Calculated properties

TaI<sub>3</sub>* dissociation to TaI<sub>2</sub>* + I* over ε-TaN(10-11) with N termination was studied in rev-vdW-DF2, where its Ta-I distance in the transition state (breaking bond) equals 3.30 Å, its magnitude of the transition state's imaginary frequency (rigid slab) equals 35 cm-1, its net Bader charge on the adsorbate in the transition state equals -0.16 e and its zero-point correction to the forward barrier equals 0.00 eV.